Simulation summary

compound; symmetry; case; method; remark; result
TiV2WN4; P3m1; -; SCAN+rVV10; -; formation energy from the elements -1.27 eV per atom
Pd-Au-Sn compound PdAu2Sn4; R-3m; +3% uniaxial deformation along [0001]; HISS+SOC; -; "density of states N(E) averaged over approximately EF ± 0.2 eV 0.351 states/eV per atom; total energy per atom referenced to zero strain 5.566 meV per atom; uniaxial stress (tension positive) 2.570 GPa"
In2 La1 Sc4 Te4 Y1; I4mm; -; vdW-DF2; -; density of states N(E) averaged over approximately EF ± 0.4 eV 1.062 states/eV per atom
lead chloride PbCl4; C2/c; under 3 GPa pressure; HSE06+D3(BJ); without LO-TO splitting; highest optical phonon frequency at Γ 365 cm^-1
B1 Hg2 Li1 Se4; I-4; biaxially strained by -3% in the (001) plane; r2SCAN; doubtful; εs 15.6
Y-Pt-Zn compound Y2PtZn; Amm2; -; BEEF-vdW; -; average volume per atom 23.1 A^3/atom
K2Ca2I5Br; Amm2; -; HSE06; -; mean nearest-neighbour (NN) distance of iodine for a coordination number of 2 3.157 Å
In2 S1 Si1 Te2; P3m1; -; PBEsol; doubtful: it relaxed to a cell whose proportions differ from the given one's by over 8%; formation energy from the elements -0.15 eV per atom
magnesium indium phosphide MgInP; P3m1; -; PBEsol; -; formation energy from the elements -0.24 eV per atom
ordered MnCdS0.5Se1.5; R3m; -; r2SCAN; not the ground state; formation energy from the elements -0.79 eV per atom
TiAuZn2; F-43m; -; LAK; -; formation energy from the elements -0.20 eV per atom
Be1 S1 Te3 Zn3; Cm; -; PBEsol+D3; -; effective mass of electrons 0.15 m0
Ta3MoSnP3; Amm2; -; HSE06; doubtful: it includes the strain energy of another functional's geometry; formation energy from the elements -0.58 eV per atom
Pt3 S6 Se2; P1; -; r2SCAN; -; mean nearest-neighbour (NN) distance of sulfur for a coordination number of 3 2.378 Å
GeSi3O8; C2/m; on the lattice of SnSi3O8; revTPSS; -; computed band-gap energy 3.06 eV
Bi1 In4 Sb3; Amm2; -; r2SCAN; without LO-TO splitting; highest optical phonon frequency at Γ 169 cm^-1
chalcopyrite ZnSnN2; -; biaxially strained by -0.5% in the (001) plane; HSE06; -; "computed minimum direct band gap 1.228 eV; total energy per atom referenced to zero strain 0.374 meV per atom; average in-plane stress (tensile positive) -0.892 GPa"
In5AsSb4; I-4; -; HSE06; doubtful: the gap is so narrow that the bands may be inverted; hole eff. mass (directional harmonic avg.) 0.043 m0
As5 Nb6 P1; P-62m; -; PBEsol; -; formation energy from the elements -0.80 eV per atom
Mo-Ir-Pt compound MoIrPt; I4mm; -; HSE06; -; computed band-gap energy 0.00 eV
ordered Cd0.6Zn0.4Te; R3m; +1.5% uniaxial deformation along [11-20]; PBEsol; without LO-TO splitting; highest optical phonon frequency at Γ 185 cm^-1
ordered W0.5Mo0.5S1.5Se0.5; P3m1; uniaxial ε_[0001] = +3.6%, ε⊥ = 0; r2SCAN+D3(BJ); without LO-TO splitting; highest optical phonon frequency at Γ 466 cm^-1
B1 Cl2 O3 Rb1 Zn2; R32; under 1.5 GPa pressure; r2SCAN; -; εs 4.7
strontium palladium phosphide SrPdP; I41md; -; MS2; -; average volume per atom 21.6 A^3/atom